DFT results

InGaZnO4 (P2/m), Zn on Ga's site next to Zn on Ga's site, Ga and Zn ordered in rows, charge -1, spin 1/2, about Cs symmetry, nucleus: In with 6 O at 2.16 to 2.21 Å, 3.28 Å from the atom with the most spin by DD-PBE0 on HSE06 geometries => ¹¹⁵In nuclear quadrupole coupling constant 148 MHz, spin density integrated over the atom's Voronoi cell -0.002 electrons
c-In$_2$O$_3$, native O interstitial complexed with a native O interstitial, charge +1, spin 1/2, about C1 symmetry, nucleus: In with 5 O at 2.06 to 2.20 Å, 3.02 Å from the atom with the most spin by HSE => ¹¹⁵In nuclear quadrupole coupling constant 203 MHz, electric field gradient asymmetry parameter 0.46, spin density integrated over the atom's Voronoi cell 0.002 electrons, N$_s$↑ − N$_s$↓ in the atom's PAW sphere -0.001 electrons, N$_p$↑ − N$_p$↓ in the atom's PAW sphere -0.001 electrons, d-orbital spin population in the atom's PAW sphere 0.003 electrons